* amorphous In-Ga-Zn-O (In:Ga:Zn = 1:4:1), 13 O atoms (those within 4 Å of the defect) at an O vacancy (charge +2; the missing O was bonded to 1 In, 1 Ga and 1 Zn; nearest metals Zn at 2.2 Å, In at 2.4 Å, Ga at 2.7 Å, Ga at 3.2 Å and Ga at 3.8 Å): r2SCAN (remark: not checked against measurements; a learned potential made the glass; without the cell's charged background, about 0.2 eV higher per unit of positive charge) site-averaged initial-state O 1s CLBE shift relative to the same sites without the defect 0.21 eV
* a-In-Ga-O (cation ratio In:Ga = 1:2), 15 O atoms (those within 4 Å of the defect) at an O vacancy holding one H (charge -1; as H on metal; the missing O was bonded to 2 Ga; nearest metals Ga at 1.4 Å, Ga at 1.7 Å, Ga at 2.6 Å, In at 2.9 Å and In at 3.5 Å): r2SCAN (remark: not checked against measurements; a learned potential made the glass; metals trap two of the electrons, and in HSE06 such forms are almost never as stable as charge +1; without the cell's charged background, about 0.2 eV higher per unit of positive charge) site-averaged initial-state O 1s CLBE shift relative to the same sites without the defect -0.14 eV
* amorphous In-Ga-Zn-O (In:Ga:Zn = 10:1:1), 11 non-hydroxyl O atoms (those within 4 Å of the defect) at interstitial H (charge -1; as a hydroxyl; nearest metals In at 2.5 Å, In at 2.6 Å, In at 2.7 Å, In at 2.7 Å and In at 3.0 Å): r2SCAN (remark: not checked against measurements; a learned potential made the glass; it may ionize in a larger cell; metals trap two of the electrons, and in HSE06 such forms are almost never as stable as charge +1; includes a lasting rearrangement of the glass; without the cell's charged background, about 0.2 eV higher per unit of positive charge) site-averaged initial-state O 1s CLBE shift relative to the same sites without the defect -0.09 eV
* melt-quenched amorphous InGaZnO4 (quench rate 270 K/ps), 10 non-hydroxyl O atoms (those within 4 Å of the defect) at interstitial H (charge +1; as a hydroxyl; nearest metals Zn at 2.3 Å, Zn at 2.6 Å, In at 2.7 Å, Ga at 2.7 Å and Zn at 2.7 Å): r2SCAN (remark: not checked against measurements; a learned potential made the glass; without the cell's charged background, about 0.2 eV higher per unit of positive charge) site-averaged initial-state O 1s CLBE shift relative to the same sites without the defect 0.14 eV
* amorphous In-Ga-Zn-O (In:Ga:Zn = 1:3:2), 12 O atoms (those within 4 Å of the defect) at an O vacancy (charge +2; the missing O was bonded to 1 In, 1 Ga and 2 Zn; nearest metals Ga at 2.0 Å, Zn at 2.1 Å, Zn at 2.5 Å, In at 2.7 Å and Ga at 3.5 Å): r2SCAN (remark: not checked against measurements; a learned potential made the glass; includes a lasting rearrangement of the glass; without the cell's charged background, about 0.2 eV higher per unit of positive charge) site-averaged initial-state O 1s CLBE shift relative to the same sites without the defect 0.30 eV
* a-Ga-Zn-O (cation ratio Ga:Zn = 1:5), 12 O atoms (those within 4 Å of the defect) at an O vacancy holding one H (charge -1; as H on metal; the missing O was bonded to 4 Zn; nearest metals Zn at 1.9 Å, Zn at 2.0 Å, Zn at 2.1 Å, Zn at 2.2 Å and Zn at 3.4 Å): r2SCAN (remark: not checked against measurements; a learned potential made the glass; it may ionize in a larger cell; metals trap two of the electrons, and in HSE06 such forms are almost never as stable as charge +1; without the cell's charged background, about 0.2 eV higher per unit of positive charge) site-averaged initial-state O 1s CLBE shift relative to the same sites without the defect -0.11 eV
* amorphous In-Ga-Zn-O (In:Ga:Zn = 1:2:1), 10 O atoms (those within 4 Å of the defect) at an O vacancy (charge +2; the missing O was bonded to 1 In, 1 Ga and 2 Zn; nearest metals Ga at 2.5 Å, In at 2.6 Å, Zn at 2.6 Å, Zn at 3.4 Å and Ga at 3.5 Å): r2SCAN (remark: not checked against measurements; a learned potential made the glass; without the cell's charged background, about 0.2 eV higher per unit of positive charge) site-averaged initial-state O 1s CLBE shift relative to the same sites without the defect 0.38 eV
* amorphous In-Ga-Zn-O (In:Ga:Zn = 2:1:2), 10 non-hydroxyl O atoms (those within 4 Å of the defect) at interstitial H (charge +1; as a hydroxyl; nearest metals Zn at 2.3 Å, Ga at 2.5 Å, Zn at 2.5 Å, In at 2.7 Å and Ga at 2.9 Å): r2SCAN (remark: not checked against measurements; a learned potential made the glass; without the cell's charged background, about 0.2 eV higher per unit of positive charge) site-averaged initial-state O 1s CLBE shift relative to the same sites without the defect 0.02 eV
* a-Ga-Zn-O (cation ratio Ga:Zn = 5:1), 12 O atoms (those within 4 Å of the defect) at an O vacancy (charge +2; the missing O was bonded to 3 Ga; nearest metals Ga at 1.5 Å, Ga at 2.0 Å, Ga at 2.8 Å, Ga at 3.0 Å and Ga at 3.4 Å): r2SCAN (remark: not checked against measurements; a learned potential made the glass; without the cell's charged background, about 0.2 eV higher per unit of positive charge) site-averaged initial-state O 1s CLBE shift relative to the same sites without the defect -0.29 eV
* amorphous In-Ga oxide (In:Ga = 1:5), 16 O atoms (those within 4 Å of the defect) at an O vacancy holding one H (charge -1; as H on metal; the missing O was bonded to 1 In and 2 Ga; nearest metals Ga at 1.3 Å, Ga at 1.8 Å, In at 2.4 Å, Ga at 3.1 Å and Ga at 3.6 Å): r2SCAN (remark: not checked against measurements; a learned potential made the glass; the structure isn't a minimum in HSE06; it may ionize in a larger cell; metals trap two of the electrons, and in HSE06 such forms are almost never as stable as charge +1; without the cell's charged background, about 0.2 eV higher per unit of positive charge) site-averaged initial-state O 1s CLBE shift relative to the same sites without the defect -0.18 eV
* amorphous In-Ga-Zn-O (In:Ga:Zn = 3:1:1), 12 O atoms (those within 4 Å of the defect) at an O vacancy holding one H (charge -1; as H on metal; the missing O was bonded to 2 In and 2 Zn; nearest metals Zn at 1.7 Å, In at 2.2 Å, Zn at 2.3 Å, In at 2.6 Å and Zn at 3.7 Å): r2SCAN (remark: not checked against measurements; a learned potential made the glass; it may ionize in a larger cell; metals trap two of the electrons, and in HSE06 such forms are almost never as stable as charge +1; without the cell's charged background, about 0.2 eV higher per unit of positive charge) site-averaged initial-state O 1s CLBE shift relative to the same sites without the defect -0.20 eV
* amorphous In-Ga-Zn oxide (In:Ga:Zn = 1:1:2), 12 O atoms (those within 4 Å of the defect) at an O vacancy (charge +2; the missing O was bonded to 4 In; nearest metals In at 2.3 Å, In at 2.4 Å, In at 2.4 Å, Zn at 2.8 Å and In at 3.3 Å): r2SCAN (remark: not checked against measurements; a learned potential made the glass; includes a lasting rearrangement of the glass; without the cell's charged background, about 0.2 eV higher per unit of positive charge) site-averaged initial-state O 1s CLBE shift relative to the same sites without the defect 0.09 eV
* a-In-Ga-O (cation ratio In:Ga = 2:1), 12 O atoms (those within 4 Å of the defect) at an O vacancy (charge +2; the missing O was bonded to 2 In and 2 Ga; nearest metals In at 2.1 Å, Ga at 2.2 Å, In at 2.2 Å, Ga at 2.5 Å and Ga at 3.7 Å): r2SCAN (remark: not checked against measurements; a learned potential made the glass; without the cell's charged background, about 0.2 eV higher per unit of positive charge) site-averaged initial-state O 1s CLBE shift relative to the same sites without the defect 0.35 eV
* a-Ga-Zn-O (cation ratio Ga:Zn = 1:2), 15 O atoms (those within 4 Å of the defect) at an O vacancy holding one H (charge -1; as H on metal; the missing O was bonded to 3 Ga; nearest metals Ga at 1.5 Å, Ga at 1.9 Å, Ga at 2.0 Å, Zn at 2.5 Å and Zn at 3.4 Å): r2SCAN (remark: not checked against measurements; a learned potential made the glass; it may ionize in a larger cell; metals trap two of the electrons, and in HSE06 such forms are almost never as stable as charge +1; without the cell's charged background, about 0.2 eV higher per unit of positive charge) site-averaged initial-state O 1s CLBE shift relative to the same sites without the defect -0.20 eV
* amorphous In-Ga-Zn oxide (In:Ga:Zn = 2:1:1), 12 non-hydroxyl O atoms (those within 4 Å of the defect) at interstitial H (charge +1; as a hydroxyl; nearest metals In at 2.5 Å, In at 2.5 Å, Ga at 2.5 Å, Ga at 2.5 Å and In at 2.9 Å): r2SCAN (remark: not checked against measurements; a learned potential made the glass; without the cell's charged background, about 0.2 eV higher per unit of positive charge) site-averaged initial-state O 1s CLBE shift relative to the same sites without the defect 0.11 eV
* amorphous In-Ga-Zn-O (In:Ga:Zn = 5:1:6), 13 O atoms (those within 4 Å of the defect) at interstitial H (charge -1; as H on metal; nearest metals Zn at 1.6 Å, In at 2.0 Å, Zn at 2.4 Å, Zn at 2.6 Å and Zn at 3.2 Å): r2SCAN (remark: not checked against measurements; a learned potential made the glass; usually not the lowest form at this charge; includes a lasting rearrangement of the glass; without the cell's charged background, about 0.2 eV higher per unit of positive charge) site-averaged initial-state O 1s CLBE shift relative to the same sites without the defect -0.07 eV
* amorphous Ga2O3, 16 O atoms (those within 4 Å of the defect) at an O vacancy with one H 2.6 Å away (charge -1; as H on metal; the missing O was bonded to 4 Ga; the metals nearest to the vacant site are Ga at 1.5 Å, Ga at 1.8 Å, Ga at 2.3 Å, Ga at 2.3 Å and Ga at 3.3 Å): r2SCAN (remark: not checked against measurements; a learned potential made the glass; metals trap two of the electrons; without the cell's charged background, about 0.2 eV higher per unit of positive charge) site-averaged initial-state O 1s CLBE shift relative to the same sites without the defect -0.17 eV
* amorphous In-Ga-Zn-O (In:Ga:Zn = 1:3:6), 13 O atoms (those within 4 Å of the defect) at an O vacancy holding one H (charge -1; as H on metal; the missing O was bonded to 2 Ga and 2 Zn; nearest metals Zn at 1.8 Å, Zn at 2.2 Å, Ga at 2.7 Å, Ga at 3.1 Å and Ga at 3.4 Å): r2SCAN (remark: not checked against measurements; a learned potential made the glass; it may ionize in a larger cell; metals trap two of the electrons, and in HSE06 such forms are almost never as stable as charge +1; without the cell's charged background, about 0.2 eV higher per unit of positive charge) site-averaged initial-state O 1s CLBE shift relative to the same sites without the defect -0.22 eV
* a-In-Ga-O (cation ratio In:Ga = 1:1), 14 O atoms (those within 4 Å of the defect) at interstitial H (charge -1; as H on metal; nearest metals In at 1.8 Å, Ga at 2.9 Å, Ga at 3.0 Å, Ga at 3.2 Å and Ga at 3.3 Å): r2SCAN (remark: not checked against measurements; a learned potential made the glass; usually not the lowest form at this charge; without the cell's charged background, about 0.2 eV higher per unit of positive charge) site-averaged initial-state O 1s CLBE shift relative to the same sites without the defect -0.19 eV
* amorphous In-Ga-Zn oxide (In:Ga:Zn = 5:1:3), 11 non-hydroxyl O atoms (those within 4 Å of the defect) at interstitial H (charge -1; as a hydroxyl; nearest metals Zn at 2.3 Å, Zn at 2.4 Å, In at 2.5 Å, Zn at 2.7 Å and Ga at 2.8 Å): r2SCAN (remark: not checked against measurements; a learned potential made the glass; the structure isn't a minimum in HSE06; it may ionize in a larger cell; metals trap two of the electrons, and in HSE06 such forms are almost never as stable as charge +1; includes a lasting rearrangement of the glass; without the cell's charged background, about 0.2 eV higher per unit of positive charge) site-averaged initial-state O 1s CLBE shift relative to the same sites without the defect -0.20 eV
* amorphous In-Ga-Zn-O (In:Ga:Zn = 3:2:1), 23 non-hydroxyl O atoms (those within 4 Å of the defect) at an O vacancy with two H 2.1 and 4.1 Å away (charge +2; as one H on metal and a hydroxyl; the missing O was bonded to 1 In and 2 Ga; the metals nearest to the vacant site are Ga at 2.4 Å, In at 2.5 Å, Ga at 2.6 Å, In at 3.2 Å and In at 3.3 Å): r2SCAN (remark: not checked against measurements; a learned potential made the glass; without the cell's charged background, about 0.2 eV higher per unit of positive charge) site-averaged initial-state O 1s CLBE shift relative to the same sites without the defect 0.26 eV
* a-In-Zn-O (cation ratio In:Zn = 2:1), 10 non-hydroxyl O atoms (those within 4 Å of the defect) at interstitial H (charge +1; as a hydroxyl; nearest metals In at 2.6 Å, In at 2.6 Å, In at 2.7 Å, Zn at 2.8 Å and Zn at 2.9 Å): r2SCAN (remark: not checked against measurements; a learned potential made the glass; without the cell's charged background, about 0.2 eV higher per unit of positive charge) site-averaged initial-state O 1s CLBE shift relative to the same sites without the defect 0.08 eV
* amorphous In-Zn oxide (In:Zn = 1:2), 12 O atoms (those within 4 Å of the defect) at an O vacancy holding one H (charge -1; as H on metal; the missing O was bonded to 4 Zn; nearest metals Zn at 1.8 Å, Zn at 1.8 Å, Zn at 2.0 Å, Zn at 2.1 Å and Zn at 2.9 Å): r2SCAN (remark: not checked against measurements; a learned potential made the glass; it may ionize in a larger cell; metals trap two of the electrons, and in HSE06 such forms are almost never as stable as charge +1; without the cell's charged background, about 0.2 eV higher per unit of positive charge) site-averaged initial-state O 1s CLBE shift relative to the same sites without the defect 0.06 eV
* amorphous In-Ga-Zn oxide (In:Ga:Zn = 2:2:1), 11 non-hydroxyl O atoms (those within 4 Å of the defect) at interstitial H (charge -1; as a hydroxyl; nearest metals In at 2.6 Å, Ga at 2.7 Å, In at 2.8 Å, Ga at 2.8 Å and In at 2.8 Å): r2SCAN (remark: not checked against measurements; a learned potential made the glass; metals trap two of the electrons, and in HSE06 such forms are almost never as stable as charge +1; includes a lasting rearrangement of the glass; without the cell's charged background, about 0.2 eV higher per unit of positive charge) site-averaged initial-state O 1s CLBE shift relative to the same sites without the defect -0.10 eV